{"compound": "Ca₂Ge₃InIr₄", "space_group": "No. 115", "method": "HSE06", "C33 [GPa]": 206.7, "C44 [GPa]": 36.60, "ν (Hill average)": 0.364}